DFT results

BLYP run on Sb2Te3, 2D form finished: ionization energy = 5.0 eV
GGA-PBE run on BiSbSeTe2, 2D form (remark: doubtful) finished: ionization energy = 5.3 eV
DFT-LDA run on ordered W0.5Mo0.5Se2, 2D form finished: ionization energy = 5.5 eV
GGA-PBE run on MoSSe, 2D form, ε_biax = +0.5% in plane (remark: doubtful) finished: ionization energy = 6.0 eV
BLYP run on BiSb5Se2Te7, 2D form (remark: doubtful) finished: ionization energy = 4.9 eV
r2SCAN+D3(BJ) run on As2Te3, 2D form, ε_biax = -0.8% in plane finished: ionization energy = 4.7 eV
GGA-PBE run on BiSbS3, 2D form finished: ionization energy = 6.0 eV
GGA-PBE run on SbScSeTe2, 2D form (remark: doubtful) finished: ionization energy = 4.4 eV
HSE06@PBE run on ZrPtS2Se2, 2D form, ε_biax = +0.8% in plane (remark: doubtful) finished: ionization energy = 6.3 eV
optB88-vdW run on CuGaBr4, 2D form, ε_biax = +4% in plane finished: ionization energy = 5.8 eV
GGA-PBEsol run on WSe2, 2D form finished: ionization energy = 5.3 eV
DFT-LDA run on Bi2Se3, 2D form finished: ionization energy = 6.1 eV
GGA-PBEsol run on HfSSe, 2D form finished: ionization energy = 5.7 eV
GGA-PBEsol run on Ge3S4Se2, 2D form, using the Sn3S4Se2 cell parameters (remark: doubtful) finished: ionization energy = 6.4 eV
GGA-PBE run on ordered Hf0.75Ti0.25S2, 2D form finished: ionization energy = 6.1 eV
GGA-PBEsol run on SnBiSbSe4, 2D form (remark: doubtful) finished: ionization energy = 5.5 eV
HSE03 run on Bi2GaSbTe6, 2D form, using the Bi2InSbTe6 cell parameters finished: ionization energy = 5.3 eV
r²SCAN run on SnPt2S2Te3Se, 2D form, uniaxial Δa/a0 = -1.2%, with a the shortest lattice vector (remark: doubtful) finished: ionization energy = 5.5 eV
GGA-PBE run on SnSe, 2D form finished: ionization energy = 4.4 eV
HSE03 run on ordered In0.5Ga0.5S, 2D form, using the InGaSe2 cell parameters finished: ionization energy = 6.5 eV
HSE06@PBE run on In2Ga4Se3S3, sheet (remark: doubtful) finished: ionization energy = 6.5 eV
GGA-PBE run on MoWS4, sheet, +3% uniaxial strain in its plane, at right angles to a shortest lattice vector finished: ionization energy = 5.8 eV
optB86b-vdW run on BiSbSe3, 2D form (remark: doubtful) finished: ionization energy = 5.9 eV
r²SCAN run on BN, 2D form finished: ionization energy = 6.0 eV
HSE06@PBE run on In2GaSe3, 2D form, uniaxial Δa/a0 = -1%, with a the shortest lattice vector finished: ionization energy = 6.3 eV
HSE06@PBE run on Sb2S3, sheet finished: ionization energy = 6.1 eV
DFT-LDA run on GeS, sheet (remark: doubtful: it relaxed to a cell whose proportions differ from the given one's by over 8%) finished: ionization energy = 4.6 eV
GGA-PBEsol run on ordered SnS0.5Se0.5, 2D form (remark: doubtful) finished: ionization energy = 4.3 eV
r²SCAN run on Hf3SSe3Te2, sheet finished: ionization energy = 5.1 eV
RPBE run on GeSb2SeTe3, 2D form, ε_biax = +1.2% in plane (remark: doubtful) finished: ionization energy = 4.9 eV
PW91 run on SnBiSbTe4, 2D form finished: ionization energy = 5.1 eV
r2SCAN+D3(BJ) run on ordered BiSbTe1.5Se1.5, 2D form, ε_biax = +0.8% in plane finished: ionization energy = 5.5 eV